Calculated properties

According to r²SCAN+rVV10, a polar o-phase (Pca21) ZrO₂ (111) film with 5 layers of metal ions and vacuum on both sides (c-axis polarization, per 46 Å² cell: 1 extra OH⁻ on the positive side, 1 extra H⁺ on the negative side) (remark: not checked against measurements; sensitive to the arrangement of H; the k-mesh can miss a band edge) has an electron affinity χ of the positively poled surface, referenced to the bulk conduction band minimum of 2.47 eV and an electron affinity of the P− face measured from the bulk EC of 2.08 eV.
According to rev-vdW-DF2//r²SCAN+rVV10, the etch step (*O)3Hf(OH) + HF(g) + H2O(g) → (*O)3HfF + H2O(g) + H2O(g) (HF replacing OH, with H2O as the proton's relay; Hf in place of the reacting Si atom) on α-cristobalite SiO2(101) with 4.9 single silanols per nm² (1.63 nm² cell) (remark: not checked against measurements) has a ΔE_rxn with reactants and products at infinite separation of -0.47 eV, an energy of the adsorbed products relative to the separated reactants of -1.52 eV and an E_des (both gaseous products together) of 1.05 eV.
According to LAK on r²SCAN geometries, a Ga atom (neighbours O at 1.82, 1.84 and 1.90 Å; nearest metal In at 3.11 Å; 1.85 Å from the defect) with the most spin in its sphere at an O vacancy (charge +1; the missing O was bonded to 2 In and 1 Ga; nearest metals Ga at 1.9 Å, In at 2.1 Å, In at 3.0 Å, Ga at 3.7 Å and Ga at 3.7 Å) in amorphous InGaZnO4 (remark: a learned potential made the glass; it may ionize in a larger cell; this form is never the stable one in HSE06) has a s contribution to the local spin moment in the PAW sphere of 0.104 electrons, a p-electron spin moment of the atom within its PAW sphere of 0.084 electrons and a nd↑ − nd↓ in the atom's PAW sphere of 0.005 electrons.
According to r²SCAN+rVV10, bis(ethylcyclopentadienyl)ruthenium adsorbed on a full inhibitor layer of benzaldehyde (bound by benzaldehyde → C7H5O* + ½ H2; 2.5 per nm²), less one molecule per cell, on pristine Ru(0001) (surface cell area 1.57 nm²) (remark: not checked against measurements) has a ΔE_ads for the molecularly adsorbed state (negative = stable) of -1.23 eV.
According to HSE06 hybrid DFT, interstitial Ru in monoclinic HfO₂ (P2₁/c, no. 14) (total magnetic moment 1 μB for q = +3 and 2 μB for q = +2) (remark: a lower electronic state was found; the spin is unsure; from an extrapolated curve; such barriers missed their lab check, and real ones can be far lower) has a classical electron-capture energy barrier from the crossing of the configuration-coordinate curves, initial charge +3 of 0.47 eV.
At the r²SCAN ΔSCF on r²SCAN+rVV10 geometries level, a C atom (bonded to 3 C, and to Ru of the surface) of intact adsorbed Pt(MeCp)Me3 on bare RuAl(110) (coverage 1.00 per nm²) (remark: not checked against measurements; partly dissociated, with a bond stretched by over 18%; at best metastable, as a reacted form is lower) shows a core-level C 1s binding-energy shift (relative to C bonded to 3 C and Pt in gaseous Pt(MeCp)Me3, after adding the adsorbate-free surface's work function) of -1.61 eV, an initial-state part of the C 1s shift (relative to C bonded to 3 C and Pt in gaseous Pt(MeCp)Me3, after adding the adsorbate-free surface's work function) of 0.72 eV and a final-state (screening) part of the C 1s shift (relative to C bonded to 3 C and Pt in gaseous Pt(MeCp)Me3, after adding the adsorbate-free surface's work function) of -2.33 eV.
At the LAK level, the oxygen vacancy in an orthorhombic Hf₀.₅Zr₀.₅O₂ capacitor with TiN(111) electrodes and 5.6 additional oxygen atoms per nm² (in orthorhombic Hf₀.₅Zr₀.₅O₂, 6.2 Å from the outermost electrode plane at interface 2, site coordinated by 2 Hf and 1 Zr, 6.3×10¹³ cm⁻²) (remark: one site in one model) shows a ΔN_Bader of the electrode due to the defect (positive for electrons gained) of 0.01.
At the LAK on r²SCAN geometries level, an O atom (bonded to 1 In, 1 Ga and 2 Zn; 3.69 Å from the defect) at interstitial H (charge +1; as a hydroxyl; nearest metals In at 2.5 Å, In at 2.7 Å, In at 2.8 Å, Zn at 2.8 Å and In at 2.9 Å) in amorphous In-Ga-Zn-O (In:Ga:Zn = 2:1:2) (remark: such values missed their lab check; a learned potential made the glass; includes a lasting rearrangement of the glass) shows a ¹⁷O NMR quadrupolar coupling parameter C_Q of -3.63 MHz.
According to r²SCAN+rVV10, H2 adsorbed on β-Si3N4(0001) with 6.0 OH and 6.0 NH per nm², carrying the product of O-H* + MoCl5 → O-MoCl4* + HCl (surface cell area 1.50 nm²) (remark: not checked against measurements; the precursor's own reaction is doubtful; the slab has a lower form) has a ΔE_ads for the molecularly adsorbed state (negative = stable) of -0.03 eV.
At the rev-vdW-DF2//r²SCAN+rVV10 level, adsorbed Co(CO)₃(NO) on clean anatase-TiO₂(101) (adsorbed without dissociation, 0.86/nm²) (remark: not checked against measurements) shows an adsorption energy E_ads (negative = exothermic) of -0.53 eV.
At the r2SCAN meta-GGA level, a Be-on-Al substitution neighboring a vacant Al site in wurtzite AlN (P6₃mc, no. 186) (total magnetic moment 0 μB for q = 0 and 1 μB for q = -1) (remark: the spin is unsure; may be a broken-symmetry spin state; such values missed their lab check) shows a photoluminescence linewidth at 0 K for recombination of a conduction-band electron with the defect in charge state 0 of 0.44 eV.
At the LDA on r²SCAN+rVV10 geometries level, Li-site Nb at the (11-20) 180° domain boundary in R3c LiTaO₃ (Y wall, defect charge +4 e, site (0.25, 0.25, 0.25) of the paraelectric rhombohedral parent cell, A_wall = 81 Å² per defect) (remark: not checked against measurements) shows a DW migration barrier, defect-free, same wall area of 0.126 eV.
According to PBEsol + Boltzmann transport, H/bcc-Mo(100) (8.2 atoms nm⁻², randomly deposited, then annealed) (mean over 2 configurations, 159 Å² surface unit cell) (remark: the same calculation in r2SCAN missed its lab check; the bare face reconstructs in this cell) has a non-specularity 1 − p of electron scattering (0 if specular) of 0.856 and a (ρ_film − ρ0)·t/2 for a thick film with two identical surfaces of 10.48 μΩ cm nm.
According to HSE06-D3(BJ)//r²SCAN+rVV10, the etch step (*C)3SiH + HF(g) + HF(g) → (*C)3SiF + HF(g) + H2(g) (HF replacing H, with a second HF as the proton's relay) on H/4H-SiC(0001) at a coverage of one H on every surface Si site (cell area 0.98 nm²) (remark: on the hexagonally stacked one of this polytype's two terraces) has a vacuum-aligned lowest unoccupied level of the product slab, free of gaseous products of -3.29 eV.
At the ωB97M-V/SMD//B3LYP-D4 level, the aqueous cleavage of the Si-Si bond of Si(OSiH3)(SiH3)2-SiH3 (a cluster model of silicon under its native oxide) by F⁻ (3 added explicit waters, c(etchant) = 1 mol/L, along the associative path) (remark: this method missed its lab check; no saddle was found, so a constrained structure stands in for it) shows an electronic energy of TS2 (Si–Si bond cleavage) relative to separated reactants of 5.9 kJ/mol.
According to RPBE-D3//r²SCAN+rVV10, Mo(CO)₆ adsorption on Si(100)-2×1 with a single Cl on each atom of every dimer (adsorbed without dissociation, 0.85/nm²) (remark: not checked against measurements) has an adsorption energy E_ads (negative = exothermic) of -0.31 eV.
According to DD-PBE0 + transition-state theory with r²SCAN prefactors, H interstitial in amorphous Ga-Zn-O (Ga:Zn = 1:2) (N = 156 atoms, sample 7) (remark: a learned potential made the glass; the activation energy is too high, to judge by measurements) has a log10 of the defect diffusion coefficient in cm²/s at 100 °C, with the Fermi level at the CBM and trapping at charge -1 of -22.6, a log10 of the defect diffusion coefficient in cm²/s at 200 °C, with the Fermi level at the CBM and trapping at charge -1 of -18.1, a log10 of the defect diffusion coefficient in cm²/s at 300 °C, with the Fermi level at the CBM and trapping at charge -1 of -15.3 and a log10 of the defect diffusion coefficient in cm²/s at 400 °C, with the Fermi level at the CBM and trapping at charge -1 of -13.2.
According to GGA-PBEsol, polar orthorhombic (Pca21) Hf0.5Zr0.5O2 with Al on 6.25% of the cation sites and Ta on 6.25% of the cation sites ((001) film at -2% biaxial strain, one quasi-random Hf14Zr14Al2Ta2O64 cell, single domain, axis 1 the long one and 3 along the polarization as counted from fluorite) (remark: not checked against measurements) has a C11 of 423 GPa, a C22 of 386 GPa, a C33 of 393 GPa, a C23 of 148 GPa, a C13 of 131 GPa and a C12 of 184 GPa.
At the ωB97X-D3(BJ) level, the product complex of the vapor-phase ligand redistribution SnCl₂ + Zn(C₂H₅)₂ → Sn(C₂H₅)Cl + Zn(C₂H₅)Cl (spin-zero state) shows a molar entropy at 298 K and 1 bar referenced to the isolated reactants of -172.8 J/(mol K), a Cl–Zn distance for the extra bond between the two reactants of 2.34 angstrom, a MBO(Cl–Zn) for the additional bond between reactants 1 and 2 of 0.52 and a net Hirshfeld charge on the first reactant moiety of -0.09 e.
At the PBE0-D3(BJ)//ωB97X-D3(BJ) level, the gas-phase dissociative electron attachment e⁻ + HfCp2(OMe)2 → HfCp2(OMe)⁻ + OCH3 (remark: not checked against measurements) shows a thermochemical reaction threshold ΔE(0 K) of 4.09 eV.
At the r2SCAN meta-GGA level, an interstitial O2 molecule in amorphous In-Ga-Zn oxide (In:Ga:Zn = 2:1:3) (charge 0, as a triplet O2 molecule, with O bonded to no metal, and O bonded to no metal) (remark: a learned potential made the glass) shows a distance between the two bonded oxygen atoms of 1.208 angstrom, a highest local vibrational mode frequency of the defect (harmonic, frozen host) of 1574 cm^-1 and an avg. Bader charge per atom of that O of -0.05 e.
According to rev-vdW-DF2, the reaction SiH3N(CH3)2* → SiH2N(CH3)2* + H* on Co/Si-terminated CoSi(100) precovered with 1.3 iPr-amd per nm² (1.56 nm² cell, iPr-amd: N,N'-diisopropylacetamidinate) (remark: this method missed its lab check on clean surfaces' barriers; the clean surface's cell may differ in width) has a transition-state energy relative to that on the clean surface, both referenced to the gas phase of 0.82 eV.
At the LAK ΔSCF on r²SCAN geometries level, an O atom (bonded to 3 Hf at 2.07 to 2.16 Å; 2.0 Å from the defect's centre; 3.6 Å into the monoclinic HfO2(010) from the electrode's outer plane) at an O vacancy (2.0 Å into the monoclinic HfO2(010) from the electrode's outer plane) in a stack of (010)-oriented monoclinic HfO₂ between two (001)-oriented TiN electrodes (remark: atoms' shifts narrowly missed their lab check; one small model of the interface; the stack has a lower, rebuilt form; the oxide's binding energies are probably too high) shows a Fermi-level-referenced O 1s binding energy (calibrated with one measured line) of 531.02 eV.
At the GGA-PBEsol level, the Σ13 (320)[001] symmetric tilt grain boundary in CsCl-type IrAl (remark: not checked against measurements) shows a specific grain boundary energy of 1.536 J/m^2.
At the r2SCAN meta-GGA level, Sn at the coincidence-lattice interface between Cu(111) and Si-terminated 3C-SiC(111) (substituting on the most compressed Cu site, one solute atom per 0.72 nm², matched at 13:9 surface cells, rotated by 13.9°, SiC strained by -1.4% and -1.4%) (remark: not checked against measurements; an idealized interface, with no sites tried inside the SiC) shows an E_seg relative to a substitutional site in bulk Cu (negative if bound) of 0.01 eV.
At the PBEsol on r²SCAN+rVV10 geometries level, the (10-10) 180° domain wall in wurtzite Al₀.₉₂₆Mg₀.₀₃₇Hf₀.₀₃₇N (zigzag IDB*, single disorder realization, 216 sites) (remark: not checked against measurements) shows a domain wall formation energy per unit area of 226 mJ/m² and an average domain wall migration barrier per unit area for a one-step advance of a flat wall of 442 mJ/m².
At the optB88-vdW//rev-vdW-DF2 level, an adlayer of HCOO on Ir(111) (1.03 nm² cell) (remark: a forced packing, past saturation) shows an adlayer formation energy per adsorbate at 10.7 nm⁻², from H₂O(g), CH₄(g) and H₂(g) of 1.79 eV and an adlayer formation energy per adsorbate at 11.6 nm⁻², from H₂O(g), CH₄(g) and H₂(g) of 2.11 eV.
At the ωB97X-D3(BJ) level, the reactant adduct in the vapor-phase ligand-exchange step WO₂Cl₂ + AlH₃ → WH(O)₂Cl + AlH₂Cl (spin-zero state) shows a r_W–Cl (bond cleaved in the reaction) of 2.29 angstrom, a MBO(W–Cl) for the bond broken during the reaction of 1.10, a r_Al–H (bond cleaved in the reaction) of 1.83 angstrom, a MBO(Al–H) for the bond broken during the reaction of 0.30, a W–H separation for the bond created by the reaction of 1.82 angstrom and a tungsten-hydrogen bond order from Mayer analysis for the bond that the reaction forms of 0.61.
At the PBE0-D3(BJ)//ωB97X-D3(BJ) level, the gas-phase dissociative electron attachment e⁻ + ZrCp(OH)3 → Zr(OH)3 + Cp⁻ (remark: not checked against measurements) shows a thermochemical reaction threshold ΔE(0 K) of 2.12 eV.
According to HSE06 on r²SCAN geometries, an extra Na atom in amorphous WO3 (charge +1, mean over cells) (remark: not checked against measurements; a learned potential made the glass) has a barrier to diffuse 10 Å from its lowest-energy site of 0.70 eV.
At the r²SCAN+rVV10 level, brookite-phase TiO₂ with 1 strontium substituted for titanium and 1 oxygen vacancy for every 16 formula units (relaxed to zero stress, lowest-energy configuration sampled, SG P1) (remark: not checked against measurements; the brookite cell is partly reconstructed; the brookite cell's phonons weren't tested) shows a shortest crystallographic axis length of 5.142 angstrom, a second-largest lattice parameter of 5.448 angstrom, a length of the longest cell axis of 9.294 angstrom, a volume per formula unit of 32.54 Å3 and a maximum atomic offset with respect to the ideal structure of 1.09 angstrom.
According to r2SCAN meta-GGA, Ti at the Rh(111)/α-Al₂O₃(0001) coincidence interface with Al-terminated α-Al₂O₃ (substituting on the most compressed Rh site, one solute atom per 0.75 nm², matched at 3:1 surface cells, rotated by 30°, Al₂O₃ strained by -2.2% and -2.2%) (remark: not checked against measurements; an idealized interface, with no sites tried inside the Al2O3; the cell's two interfaces act on each other across the thin layer; the host has moments that may be an artifact) has an E_seg relative to a substitutional site in bulk Rh (negative if bound) of -0.03 eV.